Relaxed structures from a DFT study of an ordered monolayer of the thiol C12H26S (R-SH → RS* + ½ H2, R = dodecyl) on bare WC(0001), ending in W

They can include metastable forms, forms that only their symmetry keeps from distorting, and reference structures, such as a clean host or a free molecule. Many lattices were held, and may come from another functional. Learned potentials proposed many of the starting structures, and made any amorphous part.

A slab (45 C, 50 H, 2 S and 28 W atoms), relaxed in rev-vdW-DF2 with the first 21 atoms held:
125
Lattice="-7.5529 -7.2678 0 2.5176 -4.3607 0 0 0 42" pbc="T T F"
W -5.035 -8.721 1
W -2.518 -7.268 1
W -5.035 -5.814 1
W 0 -5.814 1
W -2.518 -4.361 1
W 0 -2.907 1
W 0 0 1
C -3.357 -8.721 2.416
C -5.874 -7.268 2.416
C -0.839 -7.268 2.416
C -3.357 -5.814 2.416
C -0.839 -4.361 2.416
C 1.678 -2.907 2.416
C -0.839 -1.454 2.416
W -5.035 -8.721 3.833
W -2.518 -7.268 3.833
W -5.035 -5.814 3.833
W 0 -5.814 3.833
W -2.518 -4.361 3.833
W 0 -2.907 3.833
W 0 0 3.833
C -5.873 -10.174 5.266
C -3.355 -8.721 5.27
C -5.874 -7.267 5.272
C -0.842 -7.269 5.272
C -3.357 -5.815 5.27
C -0.839 -4.361 5.265
C -0.84 -1.45 5.265
W -5.035 -8.721 6.689
W -7.551 -7.266 6.683
W -2.516 -7.269 6.691
W -5.034 -5.814 6.691
W 0 -5.811 6.684
W -2.519 -4.364 6.687
W -0.001 -2.904 6.678
C -3.36 -8.711 8.132
C -3.359 -5.827 8.132
C -0.844 -4.351 8.114
C 1.67 -2.912 8.125
C -0.835 -1.451 8.119
C -5.878 -7.271 8.157
C -0.839 -7.272 8.162
W -5.033 -8.759 9.509
W -2.53 -7.272 9.515
W -5.031 -5.775 9.507
W 0.022 -5.756 9.498
W -2.505 -4.407 9.511
W 2.472 -4.364 9.51
W 0.001 -2.908 9.465
S -5.653 -7.275 11.322
S -0.491 -7.252 11.32
H 1.837 -4.317 11.603
H -3.042 -7.323 11.753
C -7.312 -7.294 12.251
C -2.094 -7.286 12.344
H 0.105 -2.16 12.439
H -4.481 -5.043 12.611
H -4.772 -10.712 12.822
H -2.087 -6.316 12.87
C 0.14 -1.271 13.106
C -2.01 -8.502 13.249
H 0.513 -5.483 13.366
H -4.135 -8.596 13.618
H -6.505 -8.649 13.73
H -3.581 -4.11 13.821
C -1.104 -1.241 13.999
C -3.197 -8.609 14.206
H -1.311 -3.385 14.184
H -5.646 -6.402 14.414
H 1.452 -4.712 14.656
H -3.236 -7.714 14.86
C -1.23 -2.503 14.852
C -5.664 -5.51 15.069
H -0.84 -6.712 15.252
H -0.296 -2.648 15.431
H -5.27 -9.904 15.477
H -4.712 -5.536 15.633
C -2.414 -2.476 15.818
C -4.319 -9.965 16.043
H -2.549 -4.627 16.026
H -6.877 -7.763 16.234
H 0.18 -5.946 16.471
H -4.313 -9.08 16.71
C -2.492 -3.734 16.682
C -6.842 -6.874 16.894
H -2.098 -8.016 17.107
H -1.544 -3.844 17.247
H 1.107 -3.912 17.309
H -5.889 -6.951 17.452
C -3.662 -3.75 17.663
H -3.724 -5.905 17.864
C 2.057 -4.009 17.873
H -0.576 -1.801 18.084
H -1.09 -7.219 18.317
H -5.451 -10.386 18.533
C -3.69 -5.013 18.522
C -0.514 -0.908 18.736
H -3.293 -9.372 18.967
H -0.119 -5.165 19.126
H -2.735 -5.091 19.079
H 0.432 -1.011 19.302
C -4.85 -5.07 19.515
H -4.868 -7.225 19.723
C 0.822 -5.26 19.706
H -1.805 -3.046 19.981
H -2.305 -8.537 20.166
H 0.875 -4.351 20.338
C -4.829 -6.331 20.377
C -1.781 -2.131 20.605
H -4.414 -10.702 20.884
H -3.857 -6.392 20.906
H -1.4 -6.416 20.899
H -0.86 -2.206 21.216
C -5.957 -6.402 21.405
C -0.487 -6.471 21.523
H -5.955 -8.575 21.626
H -3.1 -4.263 21.875
H -3.39 -9.873 22.059
H -0.476 -5.542 22.123
C -5.9 -7.67 22.255
C -3.09 -3.322 22.45
H -4.954 -7.721 22.821
H -6.726 -7.714 22.982
H -1.484 -7.656 23.069
H -2.224 -3.361 23.131
